Simulation summary

r2SCAN+rVV10 gives the reaction PH3(g) → PH2* + H* (dissociative adsorption) at two neighbouring rebonded atoms at a step's foot (bare Si and bare Si) on clean Si(001)-2×1 with rebonded SB steps (4.73 nm² cell) (remark: a structure isn't fully relaxed; other bonds change too; the steps were kept buckled, though a level form with spins is lower in some methods) a zero-point correction to the reaction energy (from the separated reactants to the product) of 0.07 eV.
HSE06 on r2SCAN geometries gives an O atom (bonded to 1 In and 2 Ga at 1.84 to 2.18 Å) (the lower in coupling of 2 such) in amorphous In-Ga-Zn oxide (In:Ga:Zn = 2:3:1) (defect-free, quenched sample 2) (remark: such values missed their lab check; a learned potential made the glass) a quadrupole coupling C_Q of ¹⁷O of 5.28 MHz.
DD-PBE0 on r2SCAN geometries gives Cu interstitial in a-Ga2O3 (+1 charge state, Fermi level at the middle of the gap, averaged over supercells using the most stable site in each) (remark: not checked against measurements; a learned potential made the glass; the glass settled further in some cells) a solution energy (against a free Cu atom) of -3.78 eV.
HISS predicts that an interstitial O2 molecule in amorphous In-Ga-Zn oxide (In:Ga:Zn = 4:1:1) (at a site beside a void where it rests at charge 0 as a triplet O2 molecule, with O bonded to In at 2.49 Å, and O bonded to no metal, Fermi level at the conduction band minimum, against O2 gas) (remark: a learned potential made the glass; not checked against measurements, and a related check on crystals missed; without dispersion; one site in one model; includes a lasting rearrangement of the glass) has a formation energy (charge -1) of 0.28 eV.
r²SCAN predicts that an O atom (bonded to 3 In and 1 Ga; 3.31 Å from the defect) at interstitial H (charge +1; as a hydroxyl; nearest metals In at 2.6 Å, In at 2.7 Å, In at 2.7 Å, Ga at 2.9 Å and In at 3.0 Å) in amorphous phase of In-Ga-Zn-O with 10:1:1 cation stoichiometry (remark: not checked against measurements; a learned potential made the glass; without the cell's charged background, about 0.2 eV higher per unit of positive charge; with the core hole its sign may differ) has an initial-state O 1s binding-energy shift (relative to its element's mean in the defect-free film) of 0.54 eV and an initial-state O 1s binding-energy shift (relative to the same atom without the defect) of 0.07 eV.
ωB97M-V//ωB97X-D3(BJ) gives the gas-phase dissociation AlMe2(hfac) → AlMe2 + hfac (hfac: hexafluoroacetylacetonato) (remark: not checked against measurements) a bond dissociation energy at 0 K of 6.06 eV.
rev-vdW-DF2 gives cyclo[CCH2CH2CH(O)CHCH2CH2CH]* on Rh(111) a net Bader charge on the adsorbate of -0.64 e, a work function change on adsorption (one adsorbate per 1.01 nm²) of -1.10 eV and a highest harmonic wavenumber of the adsorbate of 2989 cm-1.
DD-r2SCAN predicts that a Fe interstitial in low quartz (silicon dioxide) (N↑ − N↓ equivalent to 4 μB at q = 0 and 3 μB at q = -1) has a transition level above valence band (0/-1) of 8.87 eV and a transition level below conduction band (0/-1) of 1.71 eV.
r2SCAN+rVV10 predicts that bis(cyclopentadienyl)cobalt adsorbed on clean Ru(0001) (1.01 nm² supercell) has a shortest distance from the molecule's C to the surface's Ru of 2.24 Å, an elongation of the molecule's most stretched C-C bond on adsorption of 4 % and a net Bader charge of the adsorbed molecule of -0.07 e.
PBEsol gives wurtzite GaN alloyed with In at 50% of the cation sites (unstressed single-domain crystal, disorder represented by a single Ga24In24N48 quasirandom cell) (remark: not checked against measurements; the gap is narrow, which makes responses unsure) a piezoelectric constant e33 of 1.01 C/m², a piezoelectric constant e31 of -0.51 C/m², a piezoelectric constant e15 of -0.36 C/m² and a piezoelectric constant e31,f of a clamped film of -0.84 C/m².
PBE0-D4//rev-vdW-DF2 predicts that solid Co(C7H10N2)2(C8H5F3NO)2 (C7H10N2 has SMILES CN(C)c1ccncc1, C8H5F3NO has SMILES [O-]C(=Cc1ccccn1)C(F)(F)F) (molecular crystal, space group P-1, 1 formula unit per primitive cell) (remark: the same calculation in rev-vdW-DF2 missed its lab check on differences between like compounds; melting and decomposition are ignored; this method overstates metal-organics' vapor pressures, on average over tenfold; a free molecule has an imaginary mode; a very soft mode may overstate the entropy and pressure) has a log10 of the vapor pressure in Pa (25 °C) of -13.5, a log10 of the vapor pressure in Pa (275 °C) of 2.5, a log10 of the vapor pressure in Pa (325 °C) of 4.1, a log10 of the vapor pressure in Pa (375 °C) of 5.4 and a sublimation temperature at a vapor pressure of 1 Torr of 538 K.
optB88-vdW//r2SCAN+rVV10 predicts that an inhibitor layer of thiophene (bound by thiophene → C4H4S*) on clean W(110) (1.48 nm² supercell) (remark: r2SCAN+rVV10 missed its lab check on layers' densities and losses) has a saturation coverage (until sites run out or further molecules gain over 2.0 eV less than the first) of 2.7 molecules per nm².
HSE06 on r2SCAN geometries gives an O atom (bonded to 1 In and 2 Zn at 1.86 to 2.02 Å) in amorphous In-Zn-O with In:Zn = 1:1 (sample 1, generated by quenching, no defect introduced) (remark: such values missed their lab check; a learned potential made the glass) a quadrupole coupling C_Q of ¹⁷O of 4.44 MHz.
r2SCAN molecular dynamics predicts that the recoil ejection of Mo from the surface of bare Mo(110) (kick along the outward normal to the Mo atom, which has 10 Mo-Mo bonds to the surface and is outermost, 0.84 nm² cell at 0 K, one trajectory after a recoil of 8.041 eV) has a rise of the Mo (at 14.4 fs) of 0.57 Å, a rise of the Mo (at 26.79 fs) of 1.01 Å, a rise of the Mo (at 43.26 fs) of 1.55 Å, a rise of the Mo (at 62.05 fs) of 2.08 Å, a rise of the Mo (at 80.08 fs) of 2.52 Å and a rise of the Mo (at 105.96 fs) of 3.05 Å.
LC-ωPBE-D3(BJ)/SMD//B3LYP-D4 gives the aqueous cleavage of the Sb-O bond of Sb(OH)2-OSb(OH)2 (a cluster model of the native oxide of a III-V compound of Sb) by HCl (3 further explicit waters, etchant at 1 mol/L, its parts already together, associative path) (remark: this method missed its lab check) a Gibbs energy barrier at 25 °C (largest rise from the reactants or any minimum reached first, even off the path) of 25.4 kJ/mol and a log10 of the Eyring rate per bond in s⁻¹ (25 °C, 1 mol/L of preassociated etchant) of 8.3.
r²SCAN gives cleavage on the (100) plane of TaN (Fm-3m) (cut between atomic planes 2.20 Å apart, with Ta and N outermost on both sides) (remark: in r2SCAN the structure is unstable, or nearly so, even before it's strained; r2SCAN probably overstates the clean faces' magnetism) a rigid separation energy (at a rigid opening of 0.15 Å) of 0.251 J/m², a rigid separation energy (at a rigid opening of 0.3 Å) of 0.756 J/m², a rigid separation energy (at a rigid opening of 0.45 Å) of 1.300 J/m², a rigid separation energy (at a rigid opening of 0.6 Å) of 1.758 J/m², a rigid separation energy (at a rigid opening of 0.8 Å) of 2.175 J/m² and a rigid separation energy (at a rigid opening of 1.05 Å) of 2.444 J/m².
RPBE//rev-vdW-DF2 predicts that the reaction CHCHCHCHCH* + O* → CHCHCHCCH* + OH* on Cu(111) has an activation barrier from the separately adsorbed reactants of 1.23 eV.
r²SCAN gives the (-201) twinning boundary in the β polymorph of Ga2O3 a radius of the largest interstitial hole, to the nearest nucleus of 1.99 Å.
detailed balance with unit sticking on r2SCAN+rVV10//rev-vdW-DF2 predicts that CO2 on the mixed aluminum/iridium-terminated IrAl (110) surface (remark: the same calculation in rev-vdW-DF2 missed its lab check on binding energies) has a log10 of the desorption rate constant in s⁻¹ (200 °C) of 9.9, a log10 of the desorption rate constant in s⁻¹ (300 °C) of 11.1 and a log10 of the desorption rate constant in s⁻¹ (400 °C) of 11.9.
CCSD(T)//ωB97X-D3(BJ) predicts that the electron-induced loss of a singly charged chlorine cation from gas-phase SbCl2(SH) leaving neutral SbCl(SH) and 2 free electrons (remark: not checked against measurements) has a thermochemical threshold energy at 0 K of 16.24 eV.
HSE06 (partly with r2SCAN force constants) + T-matrix and Boltzmann transport gives Si-site Fe in 3C-silicon carbide (F-43m) (q = -1, S = 5/2, without phonon–carrier scattering, n_def = 1×10²⁰ cm⁻³) (remark: the same calculation in r2SCAN missed its lab check on dopants that give free carriers; the defect's scattering is probably a little low; leaves out scattering by the defect's spin or reorientation; may not be converged in the phonon mesh) a lattice thermal conductivity at 300 K (with only the defect's force-constant change) of 369 W/(m K).
HSE06-D3//r2SCAN+rVV10 gives GaMe3 adsorbed on hydroxylated hexagonal La2O3(0001), with 10.0 OH per nm² (non-dissociative adsorption, θ = 0.83 nm⁻²) (remark: not checked against measurements; one of several forms of this termination; the surface is metastable, as it has a lower form; a bond of the surface opens) an adsorption energy (negative if bound) of -1.79 eV.
harmonic transition-state theory on optB88-vdW//rev-vdW-DF2 predicts that CH2CH* → CH2C* + H* on the Mo/N-terminated β-Mo2N(001) surface (remark: the same calculation in rev-vdW-DF2 missed its lab check on barriers) has a log10 of the forward rate constant in s⁻¹ (200 °C) of 11.8, a log10 of the forward rate constant in s⁻¹ (300 °C) of 12.0, a log10 of the forward rate constant in s⁻¹ (400 °C) of 12.1 and a log10 of the backward rate constant in s⁻¹ (300 °C, per site at unit coverages) of 6.8.
PBEsol + dilute-defect thermodynamics gives a missing Ni atom in nickel monosilicide (NiSi) (Pnma) (remark: not checked against measurements) an effective formation energy at low temperature (stoichiometric crystal) of 1.35 eV.